Calculated properties

tetradymite-type Sb2SeTe2 (R-3m)
functional: LDA
formation energy: -0.18 eV atom⁻¹

Cd5HgS6 (P3m1)
functional: PET-OMat-S (machine-learned potential)
formation energy: -0.56 eV atom⁻¹

Zr2Ge2PCl (P4mm)
functional: r2SCAN
remark: doubtful: it includes the strain energy of another functional's geometry
formation energy: -1.00 eV atom⁻¹

Ba2HgB2O6 (R-3m)
functional: SevenNet-l3i5+D3(BJ) (machine-learned potential)
formation energy: -2.32 eV atom⁻¹

SnMgS2 (P4mm)
functional: rev-vdW-DF2
formation energy: -0.80 eV atom⁻¹

Fe5Co6Pt2Ni (P4mm)
functional: PBEsol
formation energy: -0.03 eV atom⁻¹

ordered Cu3Sn0.5Ge0.5 (Pmm2)
functional: r2SCAN
remark: doubtful: it includes the strain energy of another functional's geometry
formation energy: 0.03 eV atom⁻¹

TiTaMoSi6 (P2)
functional: WC
remark: doubtful: it includes the strain energy of another functional's geometry
formation energy: -0.57 eV atom⁻¹

Hf6FeTeS (P-6)
functional: PET-OMat-S (machine-learned potential)
formation energy: -0.50 eV atom⁻¹

In2Cu (P-3m1)
functional: PET-OMat-S (machine-learned potential)
formation energy: 0.10 eV atom⁻¹

SbVSe4 (P-6m2)
functional: PBE+D3(BJ)
formation energy: -0.26 eV atom⁻¹

BaHfNCl (R3m)
functional: PBEsol
formation energy: -1.65 eV atom⁻¹

Ag2Cu3NiSn2 (Pm)
functional: MACE-MPA-0 (machine-learned potential)
formation energy: 0.04 eV atom⁻¹

Pb5Ge2Si5 (Pmm2)
functional: MS2
remark: doubtful: it includes the strain energy of another functional's geometry
formation energy: 0.43 eV atom⁻¹

ordered ZnS0.5Se0.5 (Cm)
functional: MS2
remark: doubtful: it includes the strain energy of another functional's geometry
formation energy: -0.72 eV atom⁻¹

HfSiC2 (P-4m2)
functional: SevenNet-l3i5 (machine-learned potential)
remark: doubtful: it relaxed to a cell whose proportions differ from the given one's by over 8%
formation energy: -0.13 eV atom⁻¹

CuAlI3Br (Cm)
functional: LDA
formation energy: -0.85 eV atom⁻¹

BiNbSe2Te2 (P-6m2)
functional: PET-OMAD-S (machine-learned potential)
remark: doubtful: it includes the strain energy of another functional's geometry
formation energy: -0.36 eV atom⁻¹

TiTaRu2 (P4/mmm)
functional: r2SCAN
formation energy: -0.61 eV atom⁻¹

Co2As (P4/nmm)
functional: PET-OMat-S (machine-learned potential)
formation energy: -0.12 eV atom⁻¹
experimental value: Co2As (phase not stated): formation enthalpy -39.7 kJ/mol (298.15 K)

ordered GaTe0.5Se0.5 (P-6m2), P-6m2 order with 35% unlike pairs
functional: PET-OMAD-S+D3(BJ) (machine-learned potential)
formation energy: -0.36 eV atom⁻¹

Cd2SnGeO6 (R3)
functional: AM05
formation energy: -1.36 eV atom⁻¹

ordered Cu2Sb0.5As0.5 (P4mm)
functional: PET-MAD-S 1.6 (machine-learned potential)
formation energy: 0.04 eV atom⁻¹

Ti2AlSn (P6_3/mmc)
functional: PBEsol
formation energy: -0.21 eV atom⁻¹